Task: estimate the r2SCAN result for Sr3FeN3 (P63/m).
Answer: √⟨u²⟩ per Cartesian component for Sr at 0 K 0.042 Å, √⟨u²⟩ per Cartesian component for Fe at 0 K 0.040 Å and √⟨u²⟩ per Cartesian component for N at 0 K 0.062 Å

Task: estimate the r²SCAN+U result for double perovskite Ca₂CoWO₆.
Answer: √⟨u²⟩ per Cartesian component for Ca at 0 K 0.048 Å, √⟨u²⟩ per Cartesian component for Co at 0 K 0.040 Å, √⟨u²⟩ per Cartesian component for W at 0 K 0.027 Å and √⟨u²⟩ per Cartesian component for O at 0 K 0.056 Å

Q: What does r²SCAN+rVV10 give for K2NaAlP2 (Ibam)?
A: The √⟨u²⟩ per Cartesian component for K at 0 K is 0.066 Å, the √⟨u²⟩ per Cartesian component for Na at 0 K is 0.067 Å, the √⟨u²⟩ per Cartesian component for Al at 0 K is 0.053 Å and the √⟨u²⟩ per Cartesian component for P at 0 K is 0.054 Å.

Task: estimate the r²SCAN+rVV10 result for Sr2CaS3 (Immm).
Answer: √⟨u²⟩ per Cartesian component for Sr at 0 K 0.041 Å, √⟨u²⟩ per Cartesian component for Ca at 0 K 0.052 Å and √⟨u²⟩ per Cartesian component for S at 0 K 0.053 Å

Task: estimate the r²SCAN+U result for A-site-ordered perovskite PrCu₃Fe₄O₁₂.
Answer: √⟨u²⟩ per Cartesian component for Pr at 0 K 0.031 Å, √⟨u²⟩ per Cartesian component for Cu at 0 K 0.036 Å, √⟨u²⟩ per Cartesian component for Fe at 0 K 0.038 Å and √⟨u²⟩ per Cartesian component for O at 0 K 0.053 Å

Q: What does r2SCAN give for Cu2HgSiSe4 (Pmn21)?
A: The √⟨u²⟩ per Cartesian component for Cu at 0 K is 0.054 Å, the √⟨u²⟩ per Cartesian component for Hg at 0 K is 0.045 Å, the √⟨u²⟩ per Cartesian component for Si at 0 K is 0.049 Å and the √⟨u²⟩ per Cartesian component for Se at 0 K is 0.043 Å.

Q: What does r²SCAN+rVV10 give for Rb3Cu2Cl7 (Ccce)?
A: The √⟨u²⟩ per Cartesian component for Rb at 0 K is 0.055 Å, the √⟨u²⟩ per Cartesian component for Cu at 0 K is 0.050 Å and the √⟨u²⟩ per Cartesian component for Cl at 0 K is 0.063 Å.

Task: estimate the r2SCAN result for ZnGa₂GeN₄ (I-42m).
Answer: √⟨u²⟩ per Cartesian component for Zn at 0 K 0.039 Å, √⟨u²⟩ per Cartesian component for Ga at 0 K 0.035 Å, √⟨u²⟩ per Cartesian component for Ge at 0 K 0.032 Å and √⟨u²⟩ per Cartesian component for N at 0 K 0.048 Å

Task: estimate the r2SCAN result for BaSiN₂ (Cmce).
Answer: √⟨u²⟩ per Cartesian component for Ba at 0 K 0.037 Å, √⟨u²⟩ per Cartesian component for Si at 0 K 0.041 Å and √⟨u²⟩ per Cartesian component for N at 0 K 0.057 Å

Task: estimate the r2SCAN result for Mg₃BeAl₈O₁₆ (P6₃mc).
Answer: √⟨u²⟩ per Cartesian component for Mg at 0 K 0.047 Å, √⟨u²⟩ per Cartesian component for Be at 0 K 0.057 Å, √⟨u²⟩ per Cartesian component for Al at 0 K 0.041 Å and √⟨u²⟩ per Cartesian component for O at 0 K 0.048 Å

Q: What does r2SCAN give for BiMgMnO6 (P-1)?
A: The √⟨u²⟩ per Cartesian component for Bi at 0 K is 0.030 Å, the √⟨u²⟩ per Cartesian component for Mg at 0 K is 0.055 Å, the √⟨u²⟩ per Cartesian component for Mn at 0 K is 0.037 Å and the √⟨u²⟩ per Cartesian component for O at 0 K is 0.056 Å.

Q: What does r2SCAN give for SrSc₂F₈ (C2/m)?
A: The √⟨u²⟩ per Cartesian component for Sr at 0 K is 0.042 Å, the √⟨u²⟩ per Cartesian component for Sc at 0 K is 0.041 Å and the √⟨u²⟩ per Cartesian component for F at 0 K is 0.060 Å.

Q: What does r2SCAN give for Bi(BF₄)₃ (P6₃/m)?
A: The √⟨u²⟩ per Cartesian component for Bi at 0 K is 0.035 Å, the √⟨u²⟩ per Cartesian component for B at 0 K is 0.057 Å and the √⟨u²⟩ per Cartesian component for F at 0 K is 0.072 Å.

Task: estimate the r2SCAN result for La₃InCrS₇ (P1).
Answer: √⟨u²⟩ per Cartesian component for La at 0 K 0.039 Å, √⟨u²⟩ per Cartesian component for In at 0 K 0.041 Å, √⟨u²⟩ per Cartesian component for Cr at 0 K 0.050 Å and √⟨u²⟩ per Cartesian component for S at 0 K 0.054 Å

Q: What does r2SCAN give for BaBiMgF7 (P21/c)?
A: The √⟨u²⟩ per Cartesian component for Ba at 0 K is 0.041 Å, the √⟨u²⟩ per Cartesian component for Bi at 0 K is 0.033 Å, the √⟨u²⟩ per Cartesian component for Mg at 0 K is 0.053 Å and the √⟨u²⟩ per Cartesian component for F at 0 K is 0.069 Å.

Task: estimate the r2SCAN result for Ba₃P₆O₆N₈ (P-3).
Answer: √⟨u²⟩ per Cartesian component for Ba at 0 K 0.038 Å, √⟨u²⟩ per Cartesian component for P at 0 K 0.038 Å, √⟨u²⟩ per Cartesian component for O at 0 K 0.056 Å and √⟨u²⟩ per Cartesian component for N at 0 K 0.053 Å